{"compound": "diamond-cubic Ge", "space_group": "Fd-3m", "system": "interstitial Ta", "method": "HSE06", "remark": "a lower state may be missing; this method missed its lab check", "q_min (lowest stable charge state) [e]": 0.00}
{"compound": "2H-tungsten(IV) sulfide", "space_group": "P63/mmc", "system": "gallium-for-tungsten substitution (Ga_W)", "method": "HSE06", "remark": "not checked against measurements", "q_min (lowest stable charge state) [e]": -2}
{"compound": "3R-moly disulfide", "system": "sodium-for-molybdenum substitution (Na_Mo)", "method": "DD-RSH-CAM", "remark": "a charge may not be stable", "q_min (lowest stable charge state) [e]": -3}
{"compound": "monoclinic gallium sesquioxide", "system": "boron-for-gallium substitution (B_Ga), on the 4i site with 4 O neighbours at a mean 1.85 Å", "method": "HSE06", "q_min (lowest stable charge state) [e]": 0.00}
{"compound": "WO3 (tungstia)", "space_group": "P21/c", "system": "fluorine interstitial (F_i)", "method": "r²SCAN with HSE06 band edges", "remark": "a lower state may be missing", "q_min (lowest stable charge state) [e]": -1}
{"compound": "ferroelectric orthorhombic zirconium(IV) oxide", "system": "gold interstitial (Au_i)", "method": "HSE06", "remark": "a lower state may be missing; the carriers may be the host's own; the guest may have taken a host atom's site; a further charge may be stable; this method missed its lab check", "q_min (lowest stable charge state) [e]": -1}
{"compound": "alpha-aluminium trifluoride", "space_group": "R-3c", "system": "carbon-for-fluorine substitution (C_F)", "method": "r²SCAN with HSE06 band edges", "remark": "a further charge may be stable; a charge may not be stable", "q_min (lowest stable charge state) [e]": -3}
{"compound": "2H-tungsten(IV) selenide", "system": "iridium-for-tungsten substitution (Ir_W)", "method": "DD-RSH-CAM", "remark": "a charge may not be stable; a further charge may be stable", "q_min (lowest stable charge state) [e]": -1}